Computed values

Calculations on an In atom (with a share of the trapped electrons; neighbours O at 2.10, 2.12 and 2.19 Å; nearest metal Zn at 2.53 Å; 1.8 Å from the defect) at an O vacancy (charge 0; the missing O was bonded to 2 In and 1 Zn; nearest metals In at 1.8 Å, Zn at 2.1 Å, In at 2.5 Å, Ga at 3.1 Å and Ga at 3.6 Å) in low-density non-crystalline InGaZnO4 (mass density 5.24 g/cm³) with LAK on r2SCAN geometries (remark: such values missed their lab check, which had only other elements; a learned potential made the glass) yield a quadrupole coupling C_Q of ¹¹⁵In of 332 MHz and a field-gradient asymmetry η of 0.89.
With r2SCAN meta-GGA, we obtain for an In atom (bonded to 5 O and 1 H; to 6 O without the defect; 2.33 Å from the defect) at an O vacancy holding two H (charge +2; as one H on metal and a hydroxyl; the missing O was bonded to 4 In; nearest metals In at 2.1 Å, In at 2.2 Å, In at 2.3 Å, In at 2.6 Å and In at 3.6 Å) in In-Ga-O in the amorphous phase (In:Ga at. ratio 2:1) (remark: such values missed their lab check, which had only other elements; a learned potential made the glass) a quadrupole coupling C_Q of ¹¹⁵In of 228 MHz and a field-gradient asymmetry η of 0.84.